NiRuSi2(100) slab (Pmn2_1, orthorhombic), t_film = 9.0 Å by DFT-PBEsol → surface formation energy 2.29 J/m2
Al4TaTi (Amm2, orthorhombic), neutral vacancy on the aluminum sublattice (V_Al) (site 1 of 4), 36-atom cell, chemical potentials of the pure elements by MACE-MPA-0 (machine-learned potential) → defect formation energy 1.49 eV
MoSSe (Pnma, orthorhombic), freestanding sheet, thickness 1 layer by r²SCAN+D3(BJ)-ATM → cleaving energy 0.30 J/m2
CdZnSe2 (P3m1), (11-20) surface, 6.3 Å film by DFT-PBE → average nearest-neighbor distance 2.484 Å, vertical distance between the film's topmost and bottommost nuclei 4.675 Å, closest atom–atom distance 2.404 Å